Within DFT-PBEsol, the (001) surface of C54 TiGe2 in Fddd (8.7 Å film) is found to have a work function of 4.10 eV. Within DFT-PBEsol, a (101) film of NiCuIn4 (about 7 Å thick ({111} on the underlying cubic axes)) is found to have a work function of 4.18 eV. Within DFT-r2SCAN, a (110) film of TiMo2 (about 11 Å thick, with Ta for the outermost Ti) is found to have a work function of 4.65 eV. A (001) thin film of YPt4Ge (around 14 Å in thickness, indices relative to the ordered structure's axes) was studied in MVS, where its work function equals 3.82 eV. A (010) slab of CuAsTe3 in #36 (9.3-Å-thick slab) was studied in DFT-PBEsol (remark: doubtful), where its work function equals 4.40 eV. Within DFT (LDA), a (10-11) thin film of IrRh2In4 (film thickness ~8 Å, plane indexed on the ordered lattice, Ga replacing the outermost In atoms) is found to have a work function of 4.41 eV. A (010) slab of Sr3In2Sn2 in #71 (9.8-Å-thick slab) was studied in DFT-HSE06, where its work function equals 3.24 eV. A (10-10) slab of WNi2 in #191 (10.5-Å-thick slab) was studied in HISS, where its work function equals 4.92 eV. A (010) slab of Ba2IrO3 in #71 (4.0-Å-thick slab) was studied in DFT-r2SCAN (remark: doubtful), where its work function equals 1.66 eV. Within v2-sregTM, a (010) slab of SrLaIr2Ge4 in #38 (11.0-Å-thick slab) is found to have a work function of 3.80 eV. Within DFT-PBEsol, a (110) thin film of CaScAu4 (about 10 Å thick, with palladium in place of the outermost gold) is found to have a work function of 3.45 eV. Within HSEsol, a (110) thin film of Sc2CoGa (thickness t ≈ 9 Å) (remark: not the ground state; doubtful) is found to have a work function of 3.77 eV.